Calculated properties

orthorhombic PtSiS (space group Pca2_1, orthorhombic), at 10 GPa by r2SCAN meta-GGA => lowest zone-center optical phonon frequency (negative if imaginary) 125.1 cm-1, orientationally averaged electronic relative permittivity εr,∞ 13.01, directionally averaged long-wavelength refractive index 3.607